{"formula": "clean (010) face of orthorhombic NiSi (Pnma, shortest axis b)", "case": "surface Ni atom (bonded to H and 4 Si, and to C and B of the adsorbate; 0.2 Å above the adsorbate-free surface's top heavy atom) beside intact adsorbed BMe3, adsorbate coverage of 0.89 per nm²", "xc": "r²SCAN+rVV10", "remark": "the thin slab distorts; the surface is metastable, as it has a lower form", "bond length Ni-H [Å]": 1.80, "shortest bond length Ni-Si [Å]": 2.26, "longest bond length Ni-Si [Å]": 2.39, "bond length Ni-C (to the adsorbate) [Å]": 2.22, "bond length Ni-B (to the adsorbate) [Å]": 2.25}